DFT results

Q: What does DFT-LDA give for the yttrium aluminum nitride YAl₅N₆ (P3̄m1, #164) (lattice fixed to that of YGa₅N₆)?
A: The hole effective mass mh* harmonically averaged over directions is 0.451 m₀.

Q: What does GGA-PBEsol give for Li3Te4NbO12 (P1) (remark: doubtful: it includes the strain energy of another functional's geometry)?
A: The ΔEf is -1.61 eV/atom.

Task: estimate the PET-OMAD-S (machine-learned potential) result for the tantalum niobium phosphide TaNb₂P₃ (I4/mmm, #139).
Answer: second-order elastic constant C44 14.77 GPa and ν_VRH 0.370

Task: estimate the HSE result for a sheet of zinc tin iodide ZnSnI₄.
Answer: ionization potential 6.07 eV

Q: What does r²SCAN give for intermetallic InAl₄ (R3̄m, #166)?
A: The mean density of states in a window of roughly ±0.2 eV centred on EF is 0.409 states/eV per atom.

Task: estimate the PET-MAD-S 1.6 (machine-learned potential) result for MgCdHg2S4 (Pmm2) (remark: without LO-TO splitting).
Answer: highest Γ-point phonon frequency 345 1/cm

Task: estimate the GGA-PBE result for TiGeSi4N8 (I-4) (remark: doubtful).
Answer: hole effective mass mh* harmonically averaged over directions 2.257 m₀

Task: estimate the HSE06@PBE result for Mo4S3Se3Te2 (Pm) (-3% biaxial strain in the (001) plane).
Answer: theoretical smallest valence-to-conduction band gap at the same k-point 1.280 eV

Q: What does GGA-PBEsol give for the indium copper oxide InCu₃O₂ (R3̄m, #166) (under biaxial strain of +1.6% in the (0001) plane)?
A: The mean density of states in a window of roughly ±0.2 eV centred on EF is 0.068 states/eV per atom, the energy relative to the unstrained structure is 0.959 meV/atom and the half-trace of the in-plane stress tensor (compression negative) is 0.757 GPa.

Task: estimate the GGA-PBEsol result for KSrCO₃F (P6̄m2, #187) (+4.5% strain along the [0001] axis, no transverse cell relaxation) (remark: doubtful).
Answer: hole effective mass mh* harmonically averaged over directions 1.790 m₀

Q: What does optB86b-vdW give for HgZnSiSe₂S₂ (P4̄, #81) (under biaxial strain of +3% in the (110) plane)?
A: The hole effective mass mh* harmonically averaged over directions is 0.603 m₀.

Q: What does GGA-PBEsol give for the magnesium cadmium zinc oxide MgCd₂ZnO₄ (Cm, #8)?
A: The volume is 14.0 Å^3/atom.